crystal & symmetry & system & functional & remark & result \\
\hline
Fe-Al-Ga compound Fe$_{3}$Al$_{2}$Ga & P$\bar{3}$m1 & - & PET-OMat-S (machine-learned potential) & - & Voigt–Reuss–Hill shear modulus 70.55 GPa; isotropic Young's modulus in the Voigt–Reuss–Hill (VRH) scheme 185.6 GPa; stiffness matrix element C11 296.4 GPa; stiffness matrix element C12 116.4 GPa; stiffness matrix element C13 86.33 GPa; stiffness matrix element C33 334.7 GPa \\
palladium niobium selenide PdNbSe & P2$_{1}$3 & - & MACE-MPA-0 (machine-learned potential) & - & stiffness matrix element C11 102.6 GPa; stiffness matrix element C12 69.91 GPa; stiffness matrix element C44 -4.90 GPa \\
BiSbSe$_{3}$ & P2$_{1}$/m & - & GGA-PBEsol & - & volume per atom 29.3 Å³ per atom \\
cesium lead telluride Cs$_{2}$PbTe$_{2}$ & Ibam & ε$_{biax}$ = -1.2% in the (001) plane & GGA-PBEsol & - & volume per atom 48.3 Å³ per atom \\
Sn6SiC & P3m1 & - & PET-MAD-S 1.6 (machine-learned potential) & - & stiffness matrix element C44 19.79 GPa; ν$_{VRH}$ 0.316; empirical-model Hv 3.207 GPa; polycrystalline longitudinal elastic wave velocity v$_{l}$ 3.777 km/s; isotropic aggregate V$_{S}$ 1.961 km/s; elastic-constant Debye temperature T$_{D}$ 214.5 K \\
ordered Hf$_{2}$TiSi$_{0.5}$Ge$_{1.5}$ & Amm2 & +2.4% strain along the [100] axis, no transverse cell relaxation & MACE-MPA-0 (machine-learned potential) & - & E$_{strained}$ − E$_{unstrained}$ 6.219 meV atom⁻¹; stress along the uniaxial loading direction (positive for tension) 4.580 GPa \\
VAlCl$_{4}$I$_{2}$ & C2/m & - & rVV10 & - & magnetic moment 0.25 μB/atom \\
rubidium potassium mercury phosphide Rb$_{2}$K$_{2}$HgP$_{2}$ & R$\bar{3}$m & - & r²SCAN & - & hole effective mass m$_{h}$* harmonically averaged over directions 2.040 m₀; Voigt–Reuss–Hill shear modulus 8.38 GPa; isotropic Young's modulus in the Voigt–Reuss–Hill (VRH) scheme 21.56 GPa; stiffness matrix element C11 29.37 GPa; stiffness matrix element C12 11.58 GPa \\
Zn$_{2}$Cd$_{5}$STe$_{6}$ & Cm & - & GGA-PBEsol & - & effective mass of electrons 0.06 m₀ \\
tungsten nitride WN$_{2}$ & R$\bar{3}$m & - & r²SCAN & - & density of states N(E) averaged over approximately E$_{F}$ ± 0.2 eV 0.319 states/eV per atom; average Fermi velocity 5.293 10⁵ m/s; Voigt–Reuss–Hill shear modulus 65.38 GPa; isotropic Young's modulus in the Voigt–Reuss–Hill (VRH) scheme 184.3 GPa; stiffness matrix element C11 417.9 GPa; stiffness matrix element C12 297.9 GPa \\
InAl$_{5}$NP$_{3}$As$_{2}$ & Pm & - & r²SCAN & - & calculated minimum direct band gap 0.317 eV \\
manganese titanium selenide MnTi$_{2}$Se$_{4}$ & C2/m & ferromagnetic alignment & LDA (VWN) & - & largest on-site spin moment 3.413 μ_B \\
scandium selenide Sc$_{2}$Se$_{3}$ & Pnma & - & r²SCAN & doubtful: it includes the strain energy of another functional's geometry & formation energy per atom -1.84 eV atom⁻¹ \\
Ga4GeSb2Se & I-42m & - & PET-MAD-S 1.6 (machine-learned potential) & - & volume per atom 26.4 Å³ per atom \\
PdNbNO & P4/nmm & keeping the NbNiNO lattice & LDA & - & density of states N(E) averaged over approximately E$_{F}$ ± 0.2 eV 0.369 states/eV per atom \\
SnPbSTe & P2$_{1}$/m & - & PET-OMAD-S (machine-learned potential) & - & softest optical mode frequency at q = 0 (negative if unstable) 37.44 cm-1 \\